First-principles data

RPBE//r2SCAN+rVV10 run on α-phase AlF3(11-20), reaction Al* + 3 F* + 2 HNMe2(g) → Al vacancy + AlF(NMe2)2(g) + 2 HF(g) at a top Al atom (originally bonded to 5 F), 1.39 nm² cell (remark: r2SCAN+rVV10 missed its lab check on which materials etch) finished: overall reaction energy per atom removed = 4.34 eV
r2SCAN run on monoclinic HfO2(-111), starting from the bare surface, with 2 Cl put in place of O at 0.8 per nm², recoil ejection of HfCl from the surface, kick along the outward normal to the group HfCl as a whole with ligands that it shared with its neighbours, which has 6 Hf-O and 1 Cl-Hf bonds to the surface and whose Hf lies 2.45 Å below the highest atom, 1.31 nm² cell at 0 K (remark: not checked against measurements) finished: single-point removal energy of neutral HfCl with no geometry optimization = 21.70 eV
LAK on r2SCAN geometries run on a-InGaZnO (In:Ga:Zn = 2:3:1), O atom (of a hydroxyl; neighbours Zn at 1.97 Å (which has 4 O), In at 2.14 Å (5 O), In at 2.55 Å (6 O); H at 0.974 Å; 0.97 Å from the defect) at interstitial H (charge +1; as a hydroxyl; nearest metals Zn at 2.3 Å, Ga at 2.6 Å, In at 2.6 Å, In at 2.7 Å and Ga at 2.9 Å) (remark: such values missed their lab check; a learned potential made the glass) finished: ¹⁷O C_Q = -4.66 MHz, EFG asymmetry parameter η = 0.57
r2SCAN run on amorphous InGaZnO4 (cooled at 3 K/ps), O atom (bonded to 1 In and 2 Ga; 3.66 Å from the defect) at an O vacancy (charge +2; the missing O was bonded to 2 In and 2 Zn; nearest metals Zn at 2.1 Å, In at 2.2 Å, In at 2.3 Å, Zn at 2.5 Å and Ga at 2.7 Å) (remark: not checked against measurements; a learned potential made the glass; includes a lasting rearrangement of the glass; without the cell's charged background, about 0.2 eV higher per unit of positive charge; with the core hole its sign may differ) finished: initial-state oxygen 1s core-electron binding energy minus its mean value in the film without defects = 0.46 eV, initial-state contribution to the O 1s binding energy shift, referenced to the same atom with no defect present = -0.04 eV
RPBE//rev-vdW-DF2 run on adsorbed layer of P atoms on Al/Ru-terminated RuAl(110), 1.01 nm² cell (remark: not checked against measurements; at best metastable in rev-vdW-DF2; a forced packing, past saturation) finished: ΔE_f per adsorbate at 17.8 nm^-2 vs. PH3(g) and H2(g), mean = -0.26 eV
r2SCAN-D4//ωB97X-D3(BJ) run on intermediate of the gas-phase ligand exchange Cu(iPr-amd) + Al(N(CH3)2)3 → Cu(N(CH3)2) + Al(N(CH3)2)2(iPr-amd), singlet, with both the old and the new bonds; iPr-amd: N,N'-diisopropylacetamidinate (remark: not checked against measurements) finished: ΔH(298 K) relative to separated reactants = -261.0 kJ mol⁻¹
r2SCAN run on a-InGaZnO (In:Ga:Zn = 1:1:4), O atom (bonded to 1 Ga and 2 Zn; to 1 Ga and 3 Zn without the defect; 2.70 Å from the defect) at an O vacancy holding one H (charge +1; as H on metal; the missing O was bonded to 2 Ga and 2 Zn; nearest metals Ga at 1.8 Å, Ga at 1.9 Å, Zn at 2.5 Å, Zn at 2.7 Å and Zn at 3.3 Å) (remark: such values missed their lab check; a learned potential made the glass; includes a lasting rearrangement of the glass) finished: ¹⁷O C_Q = 4.54 MHz, EFG asymmetry parameter η = 0.17
HSE06 run on bixbyite Y2O3, Al_Y-Al_Y associate, in its lowest form at each charge (remark: not checked against measurements) finished: relaxation volume for q = -1, E_F at the VBM = -19.3 Å3, trace of the relaxation volume tensor for q = -1, E_F at the CBM = -23.9 Å3
harmonic transition-state theory on rev-vdW-DF2 run on TiCl(ads) → Ti(ads) + Cl(ads) on mixed Si/Ti-terminated Ti5Si3(0001) (remark: this method missed its lab check on barriers) finished: log₁₀ of the forward rate constant k_f (s⁻¹) at 200 °C = 7.8, log₁₀ of the forward rate constant k_f (s⁻¹) at 300 °C = 8.6, log₁₀ of the forward rate constant k_f (s⁻¹) at 400 °C = 9.2
r2SCAN+rVV10 run on clean Si(001)-2×1, with its top layer of As, neutral S atom on Si's site, 2.36 nm² cell finished: mean S–host bond length at a layer-4 site under a dimer row = 2.40 Å, average bond length between a S atom in the sixth atomic layer and its host neighbors = 2.46 Å, mean sulfur–host bond length in the ninth atomic layer = 2.46 Å
LAK on r2SCAN geometries run on a-InGaZnO (In:Ga:Zn = 2:1:3), O atom (bonded to 1 In, 1 Ga and 1 Zn; 2.80 Å from the defect) at an O vacancy (charge +2; the missing O was bonded to 2 In and 2 Zn; nearest metals In at 2.3 Å, In at 2.6 Å, Zn at 2.7 Å, Zn at 3.0 Å and Zn at 3.1 Å) (remark: such values missed their lab check; a learned potential made the glass) finished: ¹⁷O C_Q = 5.00 MHz
RPBE//rev-vdW-DF2 run on surface reaction H2O* + O* → 2 OH* on an Mo(110) slab precovered with 8.0 O adatoms per nm², 1.12 nm² cell (remark: the layer rearranges into a higher form than its reference, and a lower one may exist) finished: ΔE‡ from the separately adsorbed reactants = 0.65 eV, reverse activation barrier from the separately adsorbed products = 0.70 eV, TS energy shift, covered minus clean surface, gas-referenced = 0.77 eV